Simulation summary

r2SCAN predicts that orthorhombic La1 O1 Te1 (space group Cmce) has a DOS near EF (about ±0.4 eV) of 0.177 states/eV per atom. BLYP predicts that orthorhombic Al6 Co2 Cu1 Rh2 Ru1 (space group Pmm2) has a DOS near EF (about ±0.4 eV) of 0.394 states/eV per atom. r2SCAN gives tetragonal Co15 Fe1 Ni4 (space group P4/mmm) a DOS near EF (about ±0.4 eV) of 0.866 states/eV per atom, a degree of spin polarisation around EF of -69.01 % and a maximum local spin moment of 2.963 μ_B. r2SCAN gives monoclinic Nb10 Ta1 (space group C2/m) (+1.5% biaxial strain in the (001) plane) a DOS near EF (about ±0.4 eV) of 1.352 states/eV per atom, a strain energy of 3.069 meV per atom and a mean biaxial stress (tension positive) of 2.040 GPa. LDA predicts that Mo4Pd5Pt3 (space group C2) has a DOS near EF (about ±0.4 eV) of 0.652 states/eV per atom. LDA predicts that Sn4S7Te (space group P3m1) (remark: doubtful: the cells may differ in a second way, such as a distortion that only some of them made, so their differences needn't come from the stated change) has a DOS near EF (about ±0.4 eV) of 0.402 states/eV per atom. mBEEF gives TaSn3S2Se6 (space group P3m1) (at 3 GPa) a DOS near EF (about ±0.4 eV) of 0.179 states/eV per atom. HSE06 gives trigonal Nb1 Pt4 S6 Se4 (space group P3m1) a DOS near EF (about ±0.4 eV) of 0.128 states/eV per atom. PBEsol gives orthorhombic Co2 La2 Mg1 (space group Cmmm) (spins ferromagnetic) a DOS near EF (about ±0.4 eV) of 1.133 states/eV per atom, a degree of spin polarisation around EF of -23.50 % and a maximum local spin moment of 0.845 μ_B. PBEsol gives orthorhombic Co1 Ni1 Pt2 (space group Pmmm) (Pmmm order with 50% unlike pairs) a DOS near EF (about ±0.4 eV) of 1.294 states/eV per atom, a degree of spin polarisation around EF of -37.59 %, a maximum local spin moment of 1.891 μ_B and an E_rel (reference: Pmmm ordering, 17% unlike pairs) of -7.813 meV per atom. PBEsol predicts that cubic Cu6 O8 Zn1 (space group Fm-3m) (-1.5% uniaxial strain along [111], other dimensions held) has a DOS near EF (about ±0.4 eV) of 0.467 states/eV per atom, a strain energy of 1.890 meV per atom and a uniaxial tensile stress (negative in compression) of -2.965 GPa. r2SCAN+D3(BJ) gives MgIn2GaSn2 (space group Ibam) (remark: doubtful) a DOS near EF (about ±0.4 eV) of 0.336 states/eV per atom.